{"formula": "otherwise H-terminated Si(110)", "case": "band of the bend of SiH bonded to Ge (mixed with the bend of H bonded to two Si; one mode per cell) at the reacting site after the step SiH2Cl* → SiH* + HCl(g) (at two bonded surface atoms (Ge-SiH2Cl and Ge-H)), 1.3 nm² surface cell", "xc": "r2SCAN+rVV10", "remark": "not checked against measurements; this method's intensities are noisy on Si and Ge, and weak ones by twofold or more; the product may have lower forms", "infrared intensity (per cell, field normal to the surface) [km/mol]": 3.1}
{"formula": "α-cristobalite SiO2(101) with 4.9 NH2 per nm²", "case": "band of the rock of CH3 bonded to Si (mixed with the antisymmetric Si-C stretch of CH3 bonded to Si; the 3rd highest in wavenumber of 3 such; 2 modes per cell) at the reacting site after the step N-H* + SiMe3(NMe2) → N-SiMe3* + HNMe2, 1.6 nm² cell", "xc": "GGA-PBEsol", "remark": "not checked against measurements; one of several forms of this termination; the product may have lower forms; rough, from few k-points", "infrared intensity (per cell, summed over both in-plane directions) [km/mol]": 100}